{"formula": "dissociative electron attachment to gas-phase RuH2(PF3)3 yielding RuH(PF3)3⁻ + H", "xc": "ωB97M-V//ωB97X-D3(BJ)", "remark": "not checked against measurements", "thermochemical threshold energy at 0 K [eV]": 0.25}